ordered Hg₀.₂₅Mg₀.₇₅Te₀.₇₅Se₀.₂₅ (Pm, No. 6) | r2SCAN+SOC (remark: doubtful: it includes the strain energy of another functional's geometry) | E_f: -0.89 eV atom⁻¹
Ba5TeSe4 (Immm) | SCAN+rVV10 (remark: doubtful: it includes the strain energy of another functional's geometry) | E_f: -2.28 eV atom⁻¹
HfNi4Pt (F-43m) | r2SCAN | E_f: -0.51 eV atom⁻¹
NaLiSrBr₄ (Cm, No. 8) | optB88-vdW | E_f: -2.16 eV atom⁻¹
InB₃Sb₂As₂ (Amm2, No. 38) | OFR2 | E_f: 0.34 eV atom⁻¹
Nb4Au3 (P6/mmm) | PET-OMat-S (machine-learned potential) | E_f: 0.05 eV atom⁻¹
HfNbCSn (P-6m2) | rev-vdW-DF2 | E_f: -0.66 eV atom⁻¹
Cd₂HgS₂Se (Imm2, No. 44) | PET-OMAD-S (machine-learned potential) | E_f: -0.47 eV atom⁻¹
CaTiSb₂ (R3m, No. 160) | r2SCAN | E_f: -0.76 eV atom⁻¹
CaInMnF₆ (P312, No. 149) | BLYP (remark: doubtful: it includes the strain energy of another functional's geometry) | E_f: -2.90 eV atom⁻¹
Mg₃In₂ (P3̄m1, No. 164) | SCAN | E_f: -0.10 eV atom⁻¹
ordered Mg₀.₅Hg₀.₅PbTe₂ (P2/m, No. 10) | r2SCAN | E_f: -0.48 eV atom⁻¹